First-principles data

Calculations on hydrogen interstitial near the heterointerface of an amorphous HfO2 film on amorphous In3GaZn2O8 (depth of 0.1 Å in amorphous HfO2 from interface 2, 1 O neighbor(s) in charge state +1, 1 Hf and 1 In neighbor(s) in charge state -1) with r2SCAN meta-GGA (remark: one site in one model; its depth differs with its charge; the same calculation in HSE06 missed its lab check) yield an effective U for charge state 0 of -3.80 eV.

Calculations on a Si dangling bond (backed by three Si, a centre of the Pb family) near the interface of SiO2 on Si(111) (0.9 Å into the Si from interface 2) with HISS (remark: one site in one model; the same calculation in HSE06 failed its lab check) yield an effective U for charge state 0 of 1.09 eV.

With HISS, we obtain for interstitial O in amorphous In-Ga-Zn-O with an In:Ga:Zn atomic ratio of 1:1:4 (site geometry at q = 0: peroxide, O(1)–Zn 2.00 Å, O(1)–In 2.23 Å, O(2)–Zn 1.97, 1.98 Å) (remark: a learned potential made the glass; not checked against measurements, and a related check on crystals missed; a single hole may be bound too weakly; one site in one model; includes a lasting rearrangement of the glass; a lower form of another sort isn't counted) an effective electron–electron correlation energy U of -0.54 eV.

With HISS, we obtain for an O vacancy near the interface of m-HfO2(001) on a-SiO2 (0.2 Å into the monoclinic HfO2 from interface 1, at a site bonded to 2 Hf + 1 Si) (remark: one site in one model; the same calculation in HSE06 missed its lab check) an effective U for charge state 0 of 2.72 eV and an effective U for charge state -1 of 0.28 eV.

Calculations on substitutional N at the O site in a-InGaZnO with In:Ga:Zn = 4:2:3 (oxygen position formerly bound to gallium (1.85 Å), zinc (1.87 Å) and indium (2.14 Å)) with HSE06 hybrid DFT (remark: a learned potential made the glass; not checked against measurements, and a related check on crystals missed; a single hole may be bound too weakly; one site in one model) yield an effective electron–electron correlation energy U of 0.16 eV.

Calculations on substitutional N at the O site in a-InGaZnO with In:Ga:Zn = 2:3:1 (at an O site originally bonded to Ga at 1.86 Å, In at 2.05 Å, Ga at 2.23 Å) with HSE06 hybrid DFT (remark: a learned potential made the glass; not checked against measurements, and a related check on crystals missed; a single hole may be bound too weakly; one site in one model; may include the glass's own relaxation) yield an effective electron–electron correlation energy U of -0.53 eV.

With r2SCAN meta-GGA, we obtain for (O2)_i in a-InZnO (In:Zn = 1:2) (at a site beside a void where it rests at charge 0 as a triplet O2 molecule, with O bonded to no metal, and O bonded to Zn at 2.34 Å, Zn at 2.44 Å) (remark: a learned potential made the glass; not checked against measurements, and a related check on crystals missed; one site in one model; includes a lasting rearrangement of the glass; in a larger cell the conduction band may take its electrons) an effective electron–electron correlation energy U of 0.13 eV.

Calculations on interstitial O in amorphous In-Ga-Zn-O with an In:Ga:Zn atomic ratio of 1:3:2 (site where the defect of charge 0 relaxes into a peroxide species, one O with Ga and Zn neighbors at 1.87 and 2.07 Å, its partner with In neighbors at 2.19 and 2.25 Å) with DD-PBE0 (remark: a learned potential made the glass; not checked against measurements, and a related check on crystals missed; a single hole may be bound too weakly; one site in one model) yield an effective electron–electron correlation energy U of -1.18 eV.